Calculated properties

Ni2TaAl [Fm-3m] | r2SCAN | energy given off on taking up N2: 6.26 eV per molecule | mass that the first step takes up as N2: 0.9 %
Sc4Ir7Ge6 [Im-3m] | r2SCAN | energy given off on taking up N2: 2.86 eV per molecule | mass that the first step takes up as N2: 2.8 %